Simulation summary

At the r2SCAN+U level, OsCrSr₂O₆ [P2₁/m] shows a weak ferromagnetic magnetization μ_0M of 0.9 mT.
At the r2SCAN+U level, CrF3 [P42/mnm] shows a weak ferromagnetic magnetization μ_0M of 0.1 mT.